We ran PBEsol on magnesium nitride chloride [R-3m] (shear strain of +3% between the [11-20] and [1-100] directions) and found that its mean distance to the nearest neighbour is 2.270 Å, its shortest distance from Mg to its first shell of neighbours is 2.123 Å and its longest distance from Mg to its first shell of neighbours is 2.170 Å.
When a free-standing 2D crystal of O8Sn3V2 (+3.6% in-plane biaxial strain) is calculated with PBEsol, the electron affinity is 3.5 eV.